Calculated properties

compound & symmetry & case & method & remark & result \\
\hline
Zr$_{3}$AlCN & P-3m1 & neutral $\mathrm{v_{Zr}}$ defect (next to 3 C), 36-site supercell & optB88-vdW & - & density of states within about 0.4 eV of the Fermi level 0.449 states/eV per atom \\
Al$_{2}$GaInP$_{4}$ & Pmm2 & Si substituting for Ga (Si$_{\mathrm{Ga}}$), 1 of 4 replaced & GAM & doubtful: it includes the strain energy of another functional's geometry & substitution energy 1.66 eV \\
MnPdP & P4/nmm & neutral Pd vacancy, 24-atom cell, from the pure elements & rVV10 & doubtful: it includes the strain energy of another functional's geometry & formation energy 0.82 eV \\
(110) TaNbVW surface & F-43m & d$_{slab}$ = 11.2 Å & PBEsol & - & density of states within about 0.2 eV of the Fermi level 1.192 states/eV per atom \\
(11-20) Hf$_{2}$NbMoC$_{4}$ surface & R3m & d$_{slab}$ = 6.4 Å & r2SCAN & - & work function 3.64 eV \\
SnGe5 & C2221 & N substituting for Ge (site 2 of 4), 1 in 20 & r2SCAN & - & substitution energy 2.39 eV \\
Co$_{5}$Pt$_{3}$Ni$_{6}$ & P3m1 & - & EAM (force field) & - & bulk modulus 184 GPa \\
(001) CsTlF$_{2}$ surface & C2/m & d$_{slab}$ = 5.4 Å & HSE06 & - & electron affinity 1.45 eV \\
(100) HfFe$_{4}$Ge$_{2}$ surface & P4$_{2}$/mnm & d$_{slab}$ = 10.4 Å & SevenNet-l3i5 (machine-learned potential) & - & surface energy 1.45 J/m² \\
MgSbSe2I & C2/m & (010) surface, 6.1 Å film & HSE06 & - & surface energy 0.49 J/m² \\
(0001) CmCl$_{3}$ surface & P6$_{3}$/m & d$_{slab}$ = 10.3 Å & PBEsol & - & calculated band gap 2.22 eV \\
In2B2As3Sb & Cm & (010) surface, 3.7 Å film & HSE06 & - & electron affinity 3.77 eV \\
Mn3Si4 & I4/mmm & In substituting for Si (next to 8 Mn and 6 Si), 1 in 20 & GAM & - & density of states within about 0.4 eV of the Fermi level 0.500 states/eV per atom; spin polarisation near the Fermi level -30.02 %; net spin moment of the cell 5.154 μB; largest spin moment on one atom 1.428 μB \\
Fe$_2$ErSi$_2$ & No. 139 & - & TM & - & density of states within about 0.4 eV of the Fermi level 1.430 states/eV per atom; spin polarisation near the Fermi level -66.44 %; largest spin moment on one atom 2.653 μB \\
Sn$_{3}$Se$_{2}$S$_{4}$ & P-1 & two-dimensional crystal, number of layers: 2 & SCAN & - & electron affinity 5.22 eV \\
TiSe & P-6m2 & $\mathrm{S_{Se}}$ defect, 1/18 substitution & HSE06 & - & density of states within about 0.4 eV of the Fermi level 0.167 states/eV per atom \\
SiN2 & Pa-3 & Co substituting for Si, 1 in 16 & PBEsol & - & net spin moment of the cell 1 μB; largest spin moment on one atom 0.640 μB \\
(110) half-Heusler YbPtSb surface & - & d$_{slab}$ = 9.2 Å & r2SCAN & - & mean distance to the nearest neighbour 2.732 Å; distance between the film's outermost nuclei 7.181 Å; shortest distance between two atoms 2.676 Å \\
NaAgGa$_{2}$S$_{4}$ & I-4 & neutral $\mathrm{Ag_{Ga}}$ defect (site 1 of 2), supercell size: 32 atoms, reference: pure elements & SevenNet-0 (machine-learned potential) & - & formation energy 2.75 eV \\
ZrAuZn$_{4}$ & P6/mmm & neutral $\mathrm{v_{Zr}}$ defect, supercell size: 36 atoms, reference: pure elements & r2SCAN+SOC & doubtful: it includes the strain energy of another functional's geometry & formation energy 2.24 eV \\
Y3Pt2Au3 & P31m & - & rMS-RPBEl & - & density of states within about 0.4 eV of the Fermi level 0.541 states/eV per atom \\
Zr$_{12}$InAl$_{3}$ & P4/mmm & neutral $\mathrm{v_{Zr}}$ defect (site 3 of 5), 32-site supercell & r2SCAN & - & mean outward shift of the defect site's first shell of neighbours -0.075 Å; largest shift of a host atom 0.159 Å \\
WIr5Al4 & P4/mmm & (110) surface, 4.1 Å film & rev-vdW-DF2 & - & calculated band gap 0.00 eV \\
SiSe$_{2}$ & P2$_{1}$/c & $\mathrm{Bi_{Se}}$ defect (site 2 of 4), 1/16 substitution & HSE06+D3(BJ) & - & calculated gap between filled and empty levels 0.961 eV; net spin moment of the cell 1 μB; largest spin moment on one atom 0.312 μB \\